Calculated properties

- Ge3C [C2/m]: PBEsol lowest q = 0 optical phonon frequency ν_opt (minus sign if imaginary) 55.01 cm^-1
- cubic pyrochlore calcium pyrotantalate, under 5 GPa pressure: PBEsol lowest q = 0 optical phonon frequency ν_opt (minus sign if imaginary) 53.76 cm^-1, average high-frequency dielectric constant 4.942, orientationally averaged refractive index in the long-wavelength limit 2.223, birefringence n∥ − n⊥ relative to the optic axis 0.000